Simulation summary

With PBEsol on r2SCAN+rVV10 geometries, we obtain for a rutile TiO2 supercell (16 formula units) with 1 Zn and 1 W substituting for Ti atoms (putative ground state (lowest found), stress-free, Fmm2, axes of the ideal rutile cell, a ≤ b) (remark: not checked against measurements) a mean Z*aa(Zn) of 2.42 e, a mean Born effective charge Z*bb of Zn of 2.42 e, a mean zinc Born dynamical charge along c of 3.10 e, a mean Z*aa(O) of -3.06 e, a mean Born effective charge Z*bb of O of -3.06 e and a mean oxygen Born dynamical charge along c of -3.63 e.